At the r2SCAN meta-GGA level, rhombohedral Bi₃SnAl₂K (space group R3m, No. 160) shows a shear modulus of 17 GPa and an elastic modulus of 43 GPa.